Q: What does DFT (r2SCAN) give for the 99Ru Mössbauer spectrum of Mn2RuSi (space group Pmm2, no. 25)?
A: The Ru isomer shift δ (vs. Ru metal) is -0.28 mm/s, the ruthenium nuclear quadrupole coupling e²Qq is 0.41 mm/s, the Ru-site Vzz is 5.23 ×10²¹ V/m² and the EFG asymmetry parameter η at the Ru site is 0.54.

Task: estimate the DFT (r2SCAN) result for the 99Ru Mössbauer spectrum of Fe4RuAl5 (space group P4/mmm, no. 123).
Answer: Ru isomer shift δ (vs. Ru metal) -0.41 mm/s, ruthenium nuclear quadrupole coupling e²Qq 0.36 mm/s, Ru-site Vzz 4.70 ×10²¹ V/m² and EFG asymmetry parameter η at the Ru site 0.76

Task: estimate the DFT (r2SCAN) result for the 99Ru Mössbauer spectrum of YRuGa2 (space group Pnma).
Answer: Ru isomer shift δ (vs. Ru metal) -0.32 mm/s, ruthenium nuclear quadrupole coupling e²Qq 0.39 mm/s, Ru-site Vzz 5.04 ×10²¹ V/m² and EFG asymmetry parameter η at the Ru site 0.40

Q: What does DFT (r2SCAN) give for the 99Ru Mössbauer spectrum of Fe4RuIr5 (space group P4/mmm, no. 123)?
A: The Ru isomer shift δ (vs. Ru metal) is -0.14 mm/s.

Q: What does r2SCAN+rVV10 give for the 99Ru Mössbauer spectrum of La6NiRu2Cl3 (space group C2/m, no. 12)?
A: The Ru isomer shift δ (vs. Ru metal) is 0.57 mm/s, the ruthenium nuclear quadrupole coupling e²Qq is -0.46 mm/s, the Ru-site Vzz is -5.97 ×10²¹ V/m² and the EFG asymmetry parameter η at the Ru site is 0.01.

Task: estimate the DFT (r2SCAN) result for the 99Ru Mössbauer spectrum of Sc3CoRu2Ga3 (space group P-62m, no. 189).
Answer: Ru isomer shift δ (vs. Ru metal) -0.04 mm/s, ruthenium nuclear quadrupole coupling e²Qq 0.31 mm/s, Ru-site Vzz 4.06 ×10²¹ V/m² and EFG asymmetry parameter η at the Ru site 0.00

Task: estimate the r2SCAN+rVV10 result for the 99Ru Mössbauer spectrum of CsRuCl6 (space group R-3m, no. 166).
Answer: Ru isomer shift δ (vs. Ru metal) -0.15 mm/s, ruthenium nuclear quadrupole coupling e²Qq 0.07 mm/s, Ru-site Vzz 0.85 ×10²¹ V/m² and EFG asymmetry parameter η at the Ru site 0.00

Task: estimate the DFT (r2SCAN) result for the 99Ru Mössbauer spectrum of ScTiRu2 (space group P4/mmm, no. 123).
Answer: Ru isomer shift δ (vs. Ru metal) -0.05 mm/s, ruthenium nuclear quadrupole coupling e²Qq -0.10 mm/s, Ru-site Vzz -1.26 ×10²¹ V/m² and EFG asymmetry parameter η at the Ru site 0.40

Task: estimate the DFT (r2SCAN) result for the 99Ru Mössbauer spectrum of Bi2RuO6 (space group P42/mnm, no. 136).
Answer: Ru isomer shift δ (vs. Ru metal) -0.01 mm/s

Q: What does DFT (r2SCAN) give for the 99Ru Mössbauer spectrum of MgRu2Al10 (space group Cmcm, no. 63)?
A: The Ru isomer shift δ (vs. Ru metal) is -0.31 mm/s, the ruthenium nuclear quadrupole coupling e²Qq is 0.16 mm/s, the Ru-site Vzz is 2.09 ×10²¹ V/m² and the EFG asymmetry parameter η at the Ru site is 0.65.

Task: estimate the DFT (r2SCAN) result for the 99Ru Mössbauer spectrum of Rb2RuBr2F4 (space group P-1, no. 2).
Answer: Ru isomer shift δ (vs. Ru metal) -0.32 mm/s, ruthenium nuclear quadrupole coupling e²Qq 1.42 mm/s, Ru-site Vzz 18.4 ×10²¹ V/m² and EFG asymmetry parameter η at the Ru site 0.26

Q: What does DFT (r2SCAN) give for the 99Ru Mössbauer spectrum of scheelite-type KRuO4?
A: The Ru isomer shift δ (vs. Ru metal) is 0.77 mm/s, the ruthenium nuclear quadrupole coupling e²Qq is -0.99 mm/s, the Ru-site Vzz is -12.8 ×10²¹ V/m² and the EFG asymmetry parameter η at the Ru site is 0.00.